Computed values

HSE06 on r2SCAN geometries run on amorphous InGaZnO4, O atom (bonded to 3 Ga and 1 Zn; 3.90 Å from the defect) at interstitial H (charge -1; as H on metal; nearest metals Zn at 1.7 Å, In at 2.1 Å, Zn at 2.9 Å, Ga at 3.0 Å and In at 3.2 Å) (remark: such values missed their lab check; a learned potential made the glass; usually not the lowest form at this charge; includes a lasting rearrangement of the glass) finished: ¹⁷O quadrupole coupling constant (C_Q) = -2.19 MHz